r²SCAN+rVV10 predicts that triclinic C₈H₂₈Cu₂N₁₂O₆S₆ [P1̄] has a hole mass (along a) of 23 m_e.
r²SCAN gives trigonal Ac₂O₂Se [P3̄m1] a hole mass (in the ab plane) of 1.1 m_e and a hole mass (along c) of 3.5 m_e.
r²SCAN gives trigonal TlRhMo₂O₈ [P3̄m1] a hole mass (in the ab plane) of 1.9 m_e and a hole mass (along c) of 13 m_e.
r²SCAN+rVV10 predicts that trigonal InGaThCl₆ [P3̄1c] has a hole mass (in the ab plane) of 1.2 m_e and a hole mass (along c) of 5.8 m_e.
r²SCAN+rVV10 predicts that triclinic AgP₁₅ [P1̄] has a hole mass (at 44° from the normal to the bc plane) of 0.45 m_e, a hole mass (at 40° from the normal to the ac plane) of 0.79 m_e and a hole mass (at 44° from a) of 7.5 m_e.
r²SCAN+rVV10 predicts that orthorhombic copper germanate [Pmma] has a hole mass (along b) of 1.9 m_e, a hole mass (along c) of 3.5 m_e and a hole mass (along a) of 27 m_e.
r²SCAN+rVV10 gives monoclinic TaOI₂Br [C2/m] a hole mass (along b) of 0.36 m_e, a hole mass (at 5° from the normal to the ab plane) of 7.4 m_e and a hole mass (at 5° from a) of 33 m_e.
r²SCAN+U+rVV10 gives monoclinic Tl₃VCl₇ [Cm] a hole mass (along c) of 0.51 m_e, a hole mass (along b) of 3.9 m_e and a hole mass (normal to the bc plane) of 12 m_e.
r²SCAN+U gives rhombohedral GaAlCr₂O₆ [R3] a hole mass (in the ab plane) of 5.9 m_e and a hole mass (along c) of 2.2 m_e.
r²SCAN predicts that NaSrAmWO6 [Cm] has a hole mass (along c) of 3.9 m_e, a hole mass (normal to the bc plane) of 13 m_e and a hole mass (along b) of 16 m_e.
r²SCAN+rVV10 predicts that rhombohedral RbKBa₂Br₆ [R3] has a hole mass (in the ab plane) of 16 m_e and a hole mass (along c) of 8.3 m_e.
r²SCAN+U+rVV10 predicts that KHgMnCl5 [C2/c] has a hole mass (at 13° from the normal to the bc plane) of 1.5 m_e and a hole mass (at 13° from c) of 6.7 m_e.
r²SCAN predicts that BaZrSiO5 [C2/c] has a hole mass (at 2° from the normal to the bc plane) of 1.8 m_e, a hole mass (at 2° from c) of 2.6 m_e and a hole mass (along b) of 9.8 m_e.
r²SCAN gives orthorhombic sodium tetrahydroxocuprate(II) (Na₂Cu(OH)₄) [Pna2₁] a hole mass (along a) of 2.9 m_e, a hole mass (along b) of 3.3 m_e and a hole mass (along c) of 13 m_e.
r²SCAN+rVV10 gives monoclinic Cu₂ZrS₃ [P2₁/m] a hole mass (along b) of 0.43 m_e, a hole mass (at 19° from the normal to the ab plane) of 7.8 m_e and a hole mass (at 19° from a) of 27 m_e.
r²SCAN+rVV10 predicts that orthorhombic aluminium oxychloride (AlOCl) [Pmmn] has a hole mass (along b) of 0.87 m_e, a hole mass (along a) of 3.0 m_e and a hole mass (along c) of 14 m_e.